Simulation summary

* Ca$_{2}$Au$_{7}$Al$_{3}$ (P2/m, no. 10), (001) facet: r²SCAN surface energy 0.97 J/m2
* Ti$_{5}$Si$_{2}$N$_{3}$ (R$\bar{3}$m, no. 166), (01$\bar{1}$2) facet: r²SCAN work function 3.45 eV
* Ti$_{3}$Al$_{2}$O (P4$_{1}$32, no. 213): fully quasi-harmonic phonons in HSE06 (with r2SCAN's k-mesh correction) mean linear thermal expansion at 300 K in the full quasi-harmonic approximation by HSE06 9.0 10⁻⁶/K
* PtIn$_{6}$Ge$_{2}$O$_{9}$ (Fm$\bar{3}$m, no. 225): r²SCAN energy of formation -1.63 eV/atom